| compound | symmetry | case | method | remark | result |
|---|---|---|---|---|---|
| AlAu | Pnma | point defect Zn_Al, 12.5% Zn-doped | LDA | - | electronic DOS in a window of about ±0.4 eV centered on the Fermi energy 0.233 states/eV per atom |
| F6Mn2Sr | C2/m | - | PBEsol | not the ground state | bulk modulus 51 GPa |
| BiO2S3SbSr2 | Cm | - | HSE06 | - | mean Sb NN distance 1.942 Å; mean Bi NN distance 2.065 Å |
| Ni5PdPt2 | R3m | point defect Co_Ni (site 4 of 5), 20% Co-doped | r2SCAN | - | electronic DOS in a window of about ±0.4 eV centered on the Fermi energy 0.945 states/eV per atom; degree of spin polarisation around E_F -66.02 %; net magnetic moment of the simulation cell (spin only) 5.699 Bohr magnetons; maximum site-projected spin moment 2.022 Bohr magnetons |
| CMn6N2 | P-31m | neutral point defect V_Mn, 27-site supercell, all Δμ = 0 relative to the elemental phases | HSE06 | doubtful: it includes the strain energy of another functional's geometry | E_form 0.91 eV |
| ordered CdS0.4Se0.6 | R3m | (11-20) slab, 8.5 Å slab | BLYP | doubtful: it includes the strain energy of another functional's geometry | surface energy 0.20 J/m^2 |
| S8Sn2TiW | C2/m | neutral point defect V_Sn, 24-site supercell, all Δμ = 0 relative to the elemental phases | PET-OMAD-S (machine-learned potential) | - | E_form 3.07 eV |
| GaInY | P-62m | - | BEEF-vdW | - | formation energy per atom -0.47 eV per atom |
| ordered CdTe0.75Se0.25 | Cm | - | HSE06 | - | formation energy per atom -0.61 eV per atom |
| NaCl-type CeO | - | (001) slab, 14.8 Å slab | HSE03 | - | electronic DOS in a window of about ±0.2 eV centered on the Fermi energy 0.644 states/eV per atom |
| CoNbSi2Ti | C2/m | - | r²SCAN+rVV10 | - | formation energy per atom -0.76 eV per atom |
| tetragonal PtS | - | point defect Sn_Pt, substituted fraction x = 1/16 | PBEsol | - | substitution energy 0.50 eV |